{"compound": "structurally reorganized variant of NH2- and NH-bearing amorphous Si3N4", "system": "one impact of a neutral 5 eV H atom, incident along the normal, aimed at a point 0.1 Å from the highest Si atom, on a line that passes 0.60 Å from H 0.7 Å above the top and 0.66 Å from N at the top, slab at 0 K", "method": "r2SCAN molecular dynamics", "remark": "one trajectory, not a mean; a learned potential made the glass", "final kinetic energy of the remaining atoms after 234 fs [eV]": 1.55, "final ΔE_pot (t = 234 fs) [eV]": 1.87, "total energy absorbed by the damping that represents the bulk at the final time of 234 fs [eV]": 0.24}
{"compound": "monolayer of WS2", "system": "one impact of a neutral 25 eV Ar atom, incident along the normal, aimed at a point 0.1 Å from the middle of the widest gap between the top atoms, on a line that passes 1.73 Å from S at the top and 1.87 Å from S at the top, slab at 0 K", "method": "r2SCAN molecular dynamics", "remark": "one trajectory, not a mean", "final kinetic energy of the remaining atoms after 343 fs [eV]": 4.49, "final ΔE_pot (t = 343 fs) [eV]": 7.85, "total energy absorbed by the damping that represents the bulk at the final time of 343 fs [eV]": 1.14}
{"compound": "m-HfO2(-111) fluorinated to 18.3 F atoms/nm²", "system": "one impact of a neutral 50 eV Ar atom, incident at 75° from the normal, on a line that passes 0.66 Å from F 1.8 Å above the top and 1.29 Å from F 1.0 Å above the top, slab at 0 K", "method": "r2SCAN molecular dynamics", "remark": "one trajectory, not a mean", "final kinetic energy of the remaining atoms after 406 fs [eV]": 5.77, "final ΔE_pot (t = 406 fs) [eV]": 6.67, "total energy absorbed by the damping that represents the bulk at the final time of 406 fs [eV]": 8.59}
{"compound": "(0001) surface of α-quartz SiO2 with 9.7 geminal silanols per nm², after 6.3 OH/nm² have been substituted by Cl", "system": "one impact of a neutral 25 eV Ar atom, incident at 0° to the surface normal, trajectory 1.52 Å from Cl (height 0.7 Å above the top) and 1.33 Å from O (depth 2.2 Å below the top), 0 K slab", "method": "r2SCAN molecular dynamics", "remark": "one trajectory, not a mean", "final kinetic energy of the remaining atoms after 593 fs [eV]": 3.10, "final ΔE_pot (t = 593 fs) [eV]": 3.64, "total energy absorbed by the damping that represents the bulk at the final time of 593 fs [eV]": 16.97}